DFT results

PBE+D3(BJ) predicts that a 2D sheet of ordered PtS0.5Se1.5 (P2/m, No. 10) (1L nanosheet) has a VBM depth below vacuum of 4.76 eV. LAK gives TiRuO3 (R3c, No. 161) a harmonic mean of the directional hole effective masses of 1.079 m0. DFT-PBEsol predicts that PdZnAl4 (R-3m, No. 166) has an electronic density of states near the Fermi level (within about 0.4 eV) of 0.303 states/eV per atom. optB88-vdW predicts that a sheet of NbWS2Se2 (Cm) (2 layers) has an electronic density of states near the Fermi level (within about 0.2 eV) of 0.525 states/eV per atom. SCAN gives TiNbVTaO8 (Pm, No. 6) a magnetization M of 0.25 Bohr magnetons per atom. mBJ predicts that LiSr2CoN2 (P4_2/mnm, No. 136) has a highest spin magnetic moment among all atomic sites of 1.728 Bohr magnetons. DFT-PBE gives a neutral Sn-site vacancy in KRbSn2O3 (R-3m, No. 166) (28-atom host supercell) (remark: doubtful) a cell spin magnetic moment of 0.000 Bohr magnetons. DFT-PBE predicts that a PtSnSe(001) slab (P2_13, No. 198) (9.5 Å thick film) has a mean NN distance of 2.523 Å, a geometric slab thickness excluding atomic radii of 7.936 Å and a separation of the closest pair of atoms of 2.435 Å. SevenNet-l3i5 (machine-learned potential) gives Ga2AlAsSb2 (P3m1, No. 156) a C44 of 18.79 GPa, a νH of 0.295, a calculated Vickers hardness (empirical relation) of 3.032 GPa, a longitudinal wave speed cL in a polycrystal of 3.783 km/s, a transverse wave speed cT in a polycrystalline solid of 2.041 km/s and a θD^el of 223.8 K. DFT-PBE predicts that the (11-20) surface of CuTiO2 (R-3m) (7.3 Å film) has a specific surface energy of 0.92 J/m2. DFT-PBE gives a neutral O-site vacancy (site 2 of 4) in Hf2ZrTiO8 (Cmm2, No. 35) (24-atom cell, chemical potentials of the pure elements) a defect formation enthalpy ΔHf of 6.31 eV. HSE06@PBE gives PbCdSSe (R3m, No. 160) a calculated Eg (direct) of 1.917 eV.